We ran PET-OMAD-S (machine-learned potential) on Sc2Zn3Al (space group No. 8) and found that its enthalpy of formation is -0.42 eV/atom.
We ran HSE06 hybrid DFT on BaZrSe3 (space group Cmmm) and found that its enthalpy of formation is -1.80 eV/atom.
We ran RPA@r²SCAN on ZrSnO4 (space group No. 88) and found that its enthalpy of formation is -2.74 eV/atom.
When KNa2Sb (space group No. 225) is calculated with AM05, the enthalpy of formation is -0.39 eV/atom.
When LiMgAgTe2 (space group No. 119) is calculated with PBEsol+SOC (remark: doubtful: it includes the strain energy of another functional's geometry), the enthalpy of formation is -0.49 eV/atom.
We ran N12 on Y2CoGa3 (space group No. 8) and found that its enthalpy of formation is -0.67 eV/atom.
We ran r2SCAN meta-GGA on CsScSe2 (space group No. 166) and found that its enthalpy of formation is -1.84 eV/atom.
We ran SevenNet-l3i5 (machine-learned potential) on LaHfBiO6 (space group No. 149) and found that its enthalpy of formation is -2.48 eV/atom.
When Heusler VNi2Al is calculated with HSE06 hybrid DFT (remark: doubtful: it includes the strain energy of another functional's geometry), the enthalpy of formation is -0.41 eV/atom.
We ran PET-OMAD-S (machine-learned potential) on AgPdZn2 (space group No. 123) (remark: doubtful: it relaxed to a cell whose proportions differ from the given one's by over 8%) and found that its enthalpy of formation is -0.32 eV/atom.
We ran RPA@r²SCAN on BaHgSn (space group No. 187) (remark: doubtful: it includes the strain energy of another functional's geometry) and found that its enthalpy of formation is -0.62 eV/atom.
We ran DFT (PBEsol) on MgCdSeS (space group No. 9) and found that its enthalpy of formation is -0.96 eV/atom.
When MgCdPtO4 (space group No. 74) is calculated with r2SCAN meta-GGA, the enthalpy of formation is -1.53 eV/atom.
When MnInAl (space group No. 131) is calculated with DFT (PBEsol) (remark: not the ground state), the enthalpy of formation is 0.03 eV/atom.
When Al2Si2SO5 (space group Cm) is calculated with SevenNet-0 (machine-learned potential), the enthalpy of formation is -2.25 eV/atom.
When W3Ta (space group No. 166) is calculated with revTPSS (remark: doubtful: it includes the strain energy of another functional's geometry), the enthalpy of formation is -0.07 eV/atom.